Simulation summary

Task: estimate the DFT-r2SCAN result for Heusler LiIrGa2 (along: 1 1 1).
Answer: peak tensile stress σ_max of the ideal crystal 11.7 GPa and ε at σ_max in tension 12 %